Computed values

1. a-InGaZnO4, In atom (bonded to 5 O; 2.52 Å from the defect) at interstitial H (charge +1; as a hydroxyl; nearest metals In at 2.5 Å, Ga at 2.6 Å, Ga at 2.7 Å, Zn at 2.7 Å and In at 3.0 Å): LAK on r²SCAN geometries (remark: such values missed their lab check, which had only other elements; a learned potential made the glass) nuclear quadrupole interaction constant C_Q(¹¹⁵In) 212 MHz